{"compound": "CeUSb2", "space_group": "Fd-3m", "method": "r²SCAN", "magnetisation [T]": 0.34, "size of the spin polarisation at Fermi level [%]": 51, "lead of parallel spins over the best other order [meV per magnetic atom]": 18}
{"compound": "NiSO₄", "space_group": "Cmcm", "method": "r2SCAN+U", "magnetisation [T]": 0.00, "lead of parallel spins over the best other order [meV per magnetic atom]": -10}
{"compound": "Cu8Mo3O16(SO4)", "space_group": "Pm", "method": "HSE06", "magnetisation [T]": 0.00}
{"compound": "FeAl", "space_group": "P4/mmm", "method": "r²SCAN", "magnetisation [T]": 0.00, "size of the spin polarisation at Fermi level [%]": 0.00}
{"compound": "V₃Pd₂₂In₇", "space_group": "Fmmm", "method": "r²SCAN", "magnetisation [T]": 0.00, "size of the spin polarisation at Fermi level [%]": 0.00}
{"compound": "MnVO₃", "space_group": "P-1", "method": "r2SCAN+U", "magnetisation [T]": 0.00, "lead of parallel spins over the best other order [meV per magnetic atom]": -7}
{"compound": "Heusler Rh₂MnSn", "space_group": "Fm-3m", "measured": "saturation moment per atom = 0.775 μB (L2_1)", "method": "r²SCAN", "magnetisation [T]": 0.96, "size of the spin polarisation at Fermi level [%]": 64, "lead of parallel spins over the best other order [meV per magnetic atom]": 60}
{"compound": "Ni3Pt8Cu", "space_group": "P-3m1", "method": "r²SCAN", "remark": "the magnetic order is undecided", "magnetisation [T]": 0.12, "size of the spin polarisation at Fermi level [%]": 1, "lead of parallel spins over the best other order [meV per magnetic atom]": -30}
{"compound": "orthorhombic perovskite CaCrO₃", "method": "r²SCAN", "magnetisation [T]": 0.00, "lead of parallel spins over the best other order [meV per magnetic atom]": -25}
{"compound": "TlNb₃O₆", "space_group": "R-3", "method": "r2SCAN+rVV10", "magnetisation [T]": 0.00}
{"compound": "LiSr7Ir16O48", "space_group": "Cm", "method": "r²SCAN", "remark": "the magnetic order is undecided", "magnetisation [T]": 0.00}